Simulation summary

HSE06 on r2SCAN geometries run on amorphous-phase InGaZnO₄, In atom (bonded to 5 O; 3.92 Å from the defect) at interstitial H (charge -1; as a hydroxyl; nearest metals Ga at 2.5 Å, Ga at 2.7 Å, In at 2.7 Å, Zn at 2.7 Å and Ga at 2.8 Å) (remark: such values missed their lab check, which had only other elements; a learned potential made the glass; it may ionize in a larger cell; metals trap two of the electrons, and in HSE06 such forms are almost never as stable as charge +1; includes a lasting rearrangement of the glass; the sign means little, as η is near 1) finished: C_Q (e²qQ/h) of ¹¹⁵In = -60 MHz